First-principles data

| Compound | System | Functional | Remark | Log10 of the equilibrium constant at 25 °C |
|---|---|---|---|---|
| reaction [Ti(OH)4(H2O)2] + C5H9NO4 ⇌ [Ti(C5H7NO4)(OH)2(H2O)] + 3 H2O in aqueous solution | ligand, in any protonation state: L-glutamate | ωB97M-V/C-PCM//B3LYP-D4 with no outer waters | not checked against measurements, and ωB97M-V/SMD's mean absolute error on binding constants is 8.1 log units | 10.8 |